orthorhombic NiBa$_2$As$_2$ (Cmce) by DFT (r2SCAN) => largest atomic moment 0.65 μB, magnetisation 0.00 T, lead of parallel spins over the best other order -21 meV per magnetic atom
tetragonal Cr$_5$Ge (I4/mmm) by DFT (r2SCAN) => largest atomic moment 2.75 μB, magnetisation 0.30 T, size of the spin polarisation at Fermi level 98 %
orthorhombic NiBa$_3$Te$_4$ (Cmcm) by DFT (r2SCAN) (remark: the magnetic order is undecided) => largest atomic moment 0.30 μB, magnetisation 0.01 T, size of the spin polarisation at Fermi level 3 %, lead of parallel spins over the best other order 0.0 meV per magnetic atom
rhombohedral Zn$_2$Co$_3$Mg (R3m) by DFT (r2SCAN) => largest atomic moment 1.66 μB, magnetisation 0.63 T, size of the spin polarisation at Fermi level 43 %, lead of parallel spins over the best other order 6 meV per magnetic atom
hexagonal AlMn$_3$NbTi (P6$_3$mc) by DFT (r2SCAN) => largest atomic moment 2.76 μB, magnetisation 0.00 T, size of the spin polarisation at Fermi level 0.00 %
L10 NiCo by DFT (r2SCAN) => largest atomic moment 2.00 μB, magnetisation 1.41 T, size of the spin polarisation at Fermi level 57 %, lead of parallel spins over the best other order 145 meV per magnetic atom; vs measured: Co0.5Ni0.5 (alloy, Fm-3m): saturation moment per atom 1.14 μB; NiCo (Fm-3m): ordered moment 1.8 μB (for Co, neutron diffraction)
hexagonal Ta$_7$Ni$_3$O$_{19}$ (P6$_3$/m) by DFT (r2SCAN) (remark: the magnetic order is undecided) => largest atomic moment 0.91 μB, magnetisation 0.10 T, lead of parallel spins over the best other order 0.0 meV per magnetic atom
Cs2CoN (I4/mcm) by DFT (r2SCAN) => largest atomic moment 1.89 μB, magnetisation 0.08 T, size of the spin polarisation at Fermi level 42 %, lead of parallel spins over the best other order -283 meV per magnetic atom
monoclinic NiCu$_3$O$_6$ (P2$_1$/c) by r²SCAN+U (remark: the magnetic order is undecided) => largest atomic moment 0.98 μB, magnetisation 0.00 T, size of the spin polarisation at Fermi level 0.00 %, lead of parallel spins over the best other order -3 meV per magnetic atom
YScMnNiIr (P21/c) by DFT (r2SCAN) => largest atomic moment 3.75 μB, magnetisation 0.00 T, size of the spin polarisation at Fermi level 0.00 %, lead of parallel spins over the best other order -95 meV per magnetic atom
tetragonal Re$_2$RuO$_6$ (P4$_2$/mnm) by DFT (r2SCAN) => largest atomic moment 0.40 μB, magnetisation 0.00 T, size of the spin polarisation at Fermi level 0.00 %, lead of parallel spins over the best other order -16 meV per magnetic atom
Co3ZnGa3 (Pnma) by DFT (r2SCAN) => largest atomic moment 0.96 μB, magnetisation 0.00 T, size of the spin polarisation at Fermi level 0.00 %, lead of parallel spins over the best other order -29 meV per magnetic atom